First-principles data

At the TASK level, an O vacancy near the interface of SiO2 on Si3N4 (0.4 Å into the amorphous SiO2 from interface 1, at a site bonded to 2 Si) (remark: one site in one model; one charge is only metastable; not converged with the cell's size; the same calculation in HSE06 missed its lab check) shows a transition level above valence band of amorphous Si3N4 (+2/+1) of -0.26 eV and a transition level above valence band of amorphous Si3N4 (+2/0) of -0.58 eV.